Computed values

We ran HSE06 ΔSCF on r2SCAN+rVV10 geometries on an O atom (bonded to C and Si, and to Mg of the surface; one of 4 alike) of intact adsorbed Si(OEt)4 on bare MgO(100) (coverage 0.71 per nm²) (remark: its lab check passed, but had no case like this) and found that its O 1s core-level binding energy (CLBE, from the surface's pre-adsorption vacuum level, aligned to one measured peak) is 536.36 eV and its ΔBE(O 1s) vs. the substrate peak is 2.67 eV.